Computed values

formula & space group & functional & computed band gap [eV] \\
\hline
cadmium chloride hydroxide & P-3m1, No. 164 & HSE06+D3 & 3.50 \\
Li2SrBr4 & Cmc21, No. 36 & HSE06 & 5.54 \\